r2SCAN+rVV10 predicts that a slab model of the orthorhombic Pca21 Hf$_{0.5}$Zr$_{0.5}$O$_2$ (100) surface (free-standing, 6 cation layers) (polar axis c, Hf and Zr in alternate planes, 1×2 cell, bare, doped with 2 Sm for Hf and 1 O vacancy per 51 Å² cell, dopants in the outermost cation layer at the face with the lower vacuum level before doping) (remark: not checked against measurements; the doped film is only metastable) has an energy of solution of Sm from cubic bixbyite Sm$_2$O$_3$, releasing monoclinic HfO$_2$ of -0.054 eV per Sm and a Δ(ΔE$_{vac}$) on doping (higher minus lower vacuum-level face of the undoped film) of 1.35 eV.